Simulation summary

crystal & symmetry & system & method & remark & result \\
\hline
Y$_{2}$Cu$_{2}$O$_{5}$(1 0 0) surface & #12 & film thickness 11.5 Å & r2SCAN & - & mean distance to the nearest neighbour 1.970 Å; distance between the film's outermost nuclei 9.895 Å; shortest distance between two atoms 1.865 Å \\
MgCu6Al & P-6m2 & neutral Cu vacancy (site 2 of 2), 24-atom cell & PBEsol & - & density of states within about 0.4 eV of the Fermi level 0.281 states/eV per atom \\
MgY$_{3}$C & #221 & neutral carbon vacancy, 40-atom simulation cell & OFR2 & - & density of states within about 0.4 eV of the Fermi level 1.011 states/eV per atom \\
Y2TeS & P63/mmc & (11-20) surface, 8.0 Å film & HSE06 & doubtful: it includes the strain energy of another functional's geometry & surface energy 0.96 J/m² \\
Sc3In2Se6 & C2/m & (010) surface, 5.8 Å film & LDA & doubtful & work function 5.04 eV \\
Ni3Sn-type Ni$_{3}$In & - & gold incorporated on the nickel sublattice, 1/18 substitution & PBEsol & - & density of states within about 0.4 eV of the Fermi level 1.180 states/eV per atom; largest spin moment on one atom 0.147 μB \\
ordered Hf$_{0.8}$Zr$_{0.2}$S$_{1.8}$Se$_{0.2}$ & #156 & neutral native hafnium interstitial, 60-atom cell, μ$_{i}$ = μ$_{i}$(pure element) & r²SCAN+D3(BJ) & doubtful & formation energy -1.14 eV \\
ReIr4 & I4/m & - & LDA & - & density of states within about 0.4 eV of the Fermi level 0.875 states/eV per atom \\
NaCP & #59 & - & r2SCAN & - & volume 23.2 Å³ per atom \\
ordered Mg$_{0.25}$Cd$_{0.75}$Te(0 1 0) surface & #8 & film thickness 6.9 Å & r2SCAN & - & computed band gap 2.44 eV \\
ordered ScOCl$_{0.5}$Br$_{0.5}$ & #25 & - & LDA & doubtful & electron effective mass 1.60 electron masses \\
HfGa3 & Fmmm & - & LDA & - & density of states within about 0.4 eV of the Fermi level 0.276 states/eV per atom \\
TaMoS$_{2}$Te$_{2}$ & #6 & 2D form, 1-layer slab & r²SCAN+rVV10 & - & density of states within about 0.2 eV of the Fermi level 0.571 states/eV per atom \\
Pd$_{3}$Zn$_{2}$Al$_{2}$(10-11) surface & #166 & film thickness 10.8 Å & LDA & doubtful: it includes the strain energy of another functional's geometry & surface energy 1.88 J/m² \\
ScHfCoZn & #99 & - & r2SCAN & doubtful & largest spin moment on one atom 1.439 μB \\
ordered Rb$_{0.5}$Na$_{0.5}$PbAs(11-20) surface & #156 & film thickness 10.7 Å & HISS & - & electron affinity 2.97 eV \\
stannite Cu2HgSiTe4 & I-42m & (100) surface, 6.1 Å film & LDA & - & ionization energy 4.86 eV \\
Pd$_{8}$Ga$_{2}$Ge & #71 & neutral palladium vacancy (next to 2 Ga, 2 Ge and 7 Pd), 33-atom simulation cell & HSE12s & - & density of states within about 0.4 eV of the Fermi level 0.271 states/eV per atom \\
A15 V$_{3}$Pd & #223 & hafnium incorporated on the palladium sublattice, 1/8 substitution & AM05 & - & density of states within about 0.4 eV of the Fermi level 1.286 states/eV per atom \\
ZrV2O7 & Pa-3 & As substituting for O (next to 1 V), 1 in 28 & PBEsol & - & substitution energy 5.80 eV \\
Pd$_{13}$Al$_{9}$ & #164 & cobalt incorporated on the palladium sublattice (site 1 of 4), 1/26 substitution & HSE06 & - & density of states within about 0.4 eV of the Fermi level 0.233 states/eV per atom; spin polarisation near the Fermi level -0.35 %; net spin moment of the cell 2.018 μB; largest spin moment on one atom 2.064 μB \\
Ag$_{2}$CuInSe$_{4}$ & #121 & - & rMS-RPBEl & - & computed band gap 0.00 eV \\
Zr4CrZn3 & P4/mmm & (110) surface, 9.3 Å film & LDA & - & work function 3.62 eV \\
Cd4HgSeTe4 & Cm & - & r2SCAN & - & computed smallest direct gap 0.391 eV \\
PtNi2B & Cmcm & - & r2SCAN & - & formation energy -0.24 eV per atom \\
Fe$_4$CeB$_4$ & P4$_2$/n, tetragonal & substitutional Os on the Fe site (Os$_\text{Fe}$), dopant: Os, 12.5% & r²SCANh & doubtful & computed widest gap near the Fermi level 0.639 eV; computed gap between filled and empty levels 0.639 eV \\
MgHgZn2Se4 & I-42m & I substituting for Se, 1 in 16 & r2SCAN & - & substitution energy 1.37 eV \\
CoPt2Ni & R-3m & (10-10) surface, 7.7 Å film & HSE06 & - & computed band gap 0.00 eV \\
α-Ga2O3 & R-3c & (0001) surface, 9.0 Å film & LDA & - & surface energy 1.36 J/m² \\
MgZr$_{2}$ & - & (10-11) thin film, ~14 Å thick, outermost Mg replaced by In & TM & - & density of states within about 0.2 eV of the Fermi level 1.066 states/eV per atom \\
InGa$_{3}$Al$_{2}$As$_{6}$ & #1 & mercury incorporated on the indium sublattice, 1/4 substitution & r²SCAN+D3(BJ) & doubtful & substitution energy 1.54 eV \\
Ge3Si3N8 & P-6 & - & PBEsol & - & median energy of the optical transitions 8.830 eV \\